OH-terminated amorphous SiO2 (4.1 OH nm⁻²), reaction O-H* + Ru(acac)3 → O-Ru(acac)2* + Hacac (Ru(acac)3 = tris(acetylacetonato)ruthenium) at a full inhibitor layer of acetic acid (bound by AcOH + OH* → C2H3O2* + H2O; 3.4 per nm²), 1.45 nm² cell by r²SCAN+rVV10 (remark: an unconfirmed saddle; one patch of a glass that a learned potential made; the slab has a lower form) => reacting H-O distance at the transition state (shorter of two) 1.17 Å, longer of the two reacting H-O distances at the TS 1.23 Å, shortest of 3 reacting Ru–O distances in the TS geometry 2.04 Å, maximum reacting Ru-O separation at the transition state among 3 3.24 Å